{"compound": "Pd₂HfGa", "space_group": "P6₃/mmc, no. 194", "system": "(112̄1) surface", "method": "r2SCAN", "surface energy [J/m2]": 1.77}
{"compound": "ScRuB₂", "space_group": "Pnma, no. 62", "system": "(201) surface", "method": "r2SCAN", "surface energy [J/m2]": 2.54}
{"compound": "Ba3Rh4Sn4", "space_group": "I-43m", "system": "(100) surface", "method": "r2SCAN", "surface energy [J/m2]": 0.97}
{"compound": "half-Heusler ZrCoSb", "system": "(100) surface, spin-unpolarized", "method": "r2SCAN", "surface energy [J/m2]": 2.02}
{"compound": "ZrMoO4", "space_group": "P2/c", "system": "(110) surface", "method": "r2SCAN+U+rVV10", "surface energy [J/m2]": 1.48}
{"compound": "MoF₃ (molybdenum trifluoride)", "space_group": "R3̄c, no. 167", "system": "(112̄0) surface", "method": "r2SCAN+rVV10", "surface energy [J/m2]": 1.23}
{"compound": "AlC₄N₂H₄Br₃", "space_group": "C2/c, no. 15", "system": "(112̄) surface", "method": "r2SCAN+D4", "surface energy [J/m2]": 0.15}
{"compound": "SnTe₅", "space_group": "P2/m, no. 10", "system": "(010) surface", "method": "r2SCAN+rVV10", "surface energy [J/m2]": 0.41}
{"compound": "Sc3CoC4", "space_group": "Immm", "system": "(100) surface", "method": "r2SCAN", "surface energy [J/m2]": 2.27}
{"compound": "Hf₂CuSi₄", "space_group": "Cmcm, no. 63", "system": "(010) surface", "method": "r2SCAN", "surface energy [J/m2]": 1.83}
{"compound": "SrAg2Au4", "space_group": "I4/mmm", "system": "(101) surface", "method": "r2SCAN", "surface energy [J/m2]": 0.90}
{"compound": "K₂Pb₂O₃", "space_group": "I2₁3, no. 199", "system": "(100) surface, alt. termination", "method": "r2SCAN+rVV10", "surface energy [J/m2]": 0.70}
{"compound": "NiFe₂O₄ (NFO)", "space_group": "P4₁22, no. 91", "system": "(001) surface", "method": "r2SCAN+U+rVV10", "remark": "may be polar", "surface energy [J/m2]": 1.88}
{"compound": "LaCu₂Ga₃", "space_group": "P6/mmm, no. 191", "system": "(202̄1) surface", "method": "r2SCAN", "surface energy [J/m2]": 1.15}
{"compound": "Cu2InAlSe2S2", "space_group": "P1", "system": "(010) surface", "method": "r2SCAN+rVV10", "surface energy [J/m2]": 0.61}
{"compound": "Hf₂Al", "space_group": "I4/mcm, no. 140", "system": "(112) surface", "method": "r2SCAN", "surface energy [J/m2]": 1.99}
{"compound": "Ta2V3Mn", "space_group": "R-3m", "system": "(12-32) surface, no spin", "method": "r2SCAN", "surface energy [J/m2]": 3.46}
{"compound": "Y2Rh3Al", "space_group": "R-3m", "system": "(10-14) surface", "method": "r2SCAN+rVV10", "surface energy [J/m2]": 2.01}
{"compound": "Nb₆PtCu", "space_group": "Pm3̄, no. 200", "system": "(210) surface", "method": "r2SCAN", "surface energy [J/m2]": 2.51}
{"compound": "ScZr₂Sb", "space_group": "P4₂/mmc, no. 131", "system": "(100) surface", "method": "r2SCAN", "surface energy [J/m2]": 1.36}
{"compound": "LiRh₂Si₂", "space_group": "P4/mbm, no. 127", "system": "(100) surface", "method": "r2SCAN", "surface energy [J/m2]": 1.43}
{"compound": "TaGe", "space_group": "P2₁3, no. 198", "system": "(110) surface", "method": "r2SCAN", "surface energy [J/m2]": 1.84}
{"compound": "NaSrTa₂O₆", "space_group": "Cmmm, no. 65", "system": "(100) surface", "method": "r2SCAN", "surface energy [J/m2]": 1.23}
{"compound": "Ag2CuGeSe4", "space_group": "I-42m", "system": "(101) surface", "method": "r2SCAN+rVV10", "surface energy [J/m2]": 0.50}